First-principles data

| Formula | Symmetry | System | Functional | Result |
|---|---|---|---|---|
| PbCdSSe | R3m | (11-20) surface, 4.0 Å film | HSE06@PBE | computed bandgap 2.5 eV |
| niobium vanadium carbide NbVC | P3m1, no. 156 | neutral Nb vacancy (Vac_Nb), cell size N_atoms = 27 | r2SCAN | average nearest-neighbor outward relaxation at the defect site 0.075 Å; maximum change in position of a host atom 0.077 Å |